Calculated properties

PBEsol predicts that the W3Ag2 (110) surface [#12] (film thickness 8.4 Å) (remark: doubtful: the cells may differ in a second way, such as a distortion that only some of them made, so their differences needn't come from the stated change) has a surface energy per unit area of 2.31 J/m^2. SevenNet-l3i5 (machine-learned potential) gives a neutral Cu vacancy in Sr2Cu3Al6 [P31m] (33-atom cell, from the pure elements) a formation energy E_f of 0.79 eV.